DFT results

* BaTaO$_3$ (#221): r²SCAN rigidity modulus 100 GPa, modulus of elasticity in tension 256 GPa
* LiSr2AlGe2 (Ibam): r²SCAN+rVV10 rigidity modulus 34 GPa, modulus of elasticity in tension 82 GPa
* L12 YPd$_3$: r²SCAN rigidity modulus 58 GPa, modulus of elasticity in tension 154 GPa
* Y$_4$Co$_3$Cu (#25): r²SCAN rigidity modulus 25 GPa, modulus of elasticity in tension 67 GPa
* Ti4SnN3 (P63/mmc): r²SCAN rigidity modulus 126 GPa, modulus of elasticity in tension 315 GPa
* zircon thorium germanate: r²SCAN rigidity modulus 56 GPa, modulus of elasticity in tension 152 GPa
* In$_4$SbS$_8$ (#8): r²SCAN rigidity modulus 12 GPa, modulus of elasticity in tension 30 GPa
* Ir3Si5 (P21/c): r²SCAN rigidity modulus 119 GPa, modulus of elasticity in tension 298 GPa